An Al atom (in C4H10AlO; bonded to O and C, and to 2 O of the surface) of the adsorbed product of the step O-H* + AlMe2(OiPr) → O-AlMe(OiPr)* + CH4 on hydroxylated wurtzite ZnO(10-10) (OH_t 3.0 nm⁻², OH_br 3.0 nm⁻², H2O 3.0 nm⁻²) (coverage 0.75 × 10¹⁴ cm⁻²) was studied in r2SCAN+rVV10 (remark: the product may have lower forms), where its length of the Al–O bond equals 1.76 angstrom, its length of the Al–C bond equals 1.95 angstrom, its minimum adsorbate–substrate bond length d(Al–O) equals 1.79 angstrom, its longest Al–O bond length to the surface equals 1.81 angstrom and its z coordinate relative to the highest non-hydrogen atom of the slab without adsorbate equals 1.1 angstrom.